Crystal, Space group, Case, experimental value, Method, Remark, Energy of formation [eV/atom]
BeS₄Zn₃, P4̄3m, -, -, PET-MAD-S 1.6 (machine-learned potential), -, -1.07
F₅HHfK₂, Amm2, -, -, HSE06, doubtful: it includes the strain energy of another functional's geometry, -3.00
ordered Sn₁.₂₅Si₀.₇₅GeC, Cm, -, -, HSE06, doubtful: it includes the strain energy of another functional's geometry, 0.41
PtSSe, Pm, "sheet, 1 layer", -, PBEsol, doubtful: it includes the strain energy of another functional's geometry, -0.39
Ni₅Pd₇, C2/m, -, -, MACE-MPA-0 (machine-learned potential), -, 0.04
GaSnTi₄, P6̄m2, -, -, PET-OMAD-S (machine-learned potential), -, -0.41
AuCa₂Ga, Amm2, -, -, r²SCAN+SOC, -, -0.67
AsGaMg, C2, -, -, HSE06, -, -0.41
MoTi₃Zn₂, Cmmm, -, -, r²SCAN+SOC, -, -0.22
AsAuC₂Ti₄, P6̄m2, -, -, r²SCAN, -, -0.90
CdHg₂S₂Se₄Zn₃, P1, -, -, SG4, -, -0.46
Cu₂HgS₄Sn, I4̄2m, -, -, LAK, doubtful: it includes the strain energy of another functional's geometry, -0.41
Li₂SiO₃ (dilithium metasilicate), Cmc2₁, -, formation enthalpy -1648.1 kJ/mol (298 K), r²SCAN+D3(BJ), doubtful: it includes the strain energy of another functional's geometry, -2.83
ordered Al₁.₅In₀.₅B₂Sb₃As, Cm, -, -, rev-vdW-DF2, -, 0.24
ordered Zr₀.₅Hf₀.₅O₂, I4₁/a, -, -, N12, -, -3.45
FeMnSn₄, I422, -, -, HSE06, doubtful: it includes the strain energy of another functional's geometry, 0.15
PSbSnSr₂, P2₁/m, -, -, PBEsol, -, -0.79
K₂RhF₆ (potassium hexafluororhodate(IV)), P3̄m1, -, -, OFR2, doubtful: it includes the strain energy of another functional's geometry, -2.25
Ir₅Sc₆, Immm, -, -, r²SCAN+SOC, -, -1.04
AgCoLa₂, P2₁/m, -, -, LDA, doubtful: it includes the strain energy of another functional's geometry, -0.09
Ag2Cu2Cd2SnGeSe8, C2, -, -, MACE-MPA-0 (machine-learned potential), -, -0.35
Sr₃ZnTa₂O₉ (strontium zinc tantalate), P3̄m1, -, -, SCAN+rVV10, doubtful: it includes the strain energy of another functional's geometry, -3.17
YCu4P2, P42/mnm, -, -, HSE06, doubtful: it includes the strain energy of another functional's geometry, -0.64
theta-Al₂Cu, -, -, formation enthalpy -40.2 kJ/mol (θ), PBEsol, -, -0.18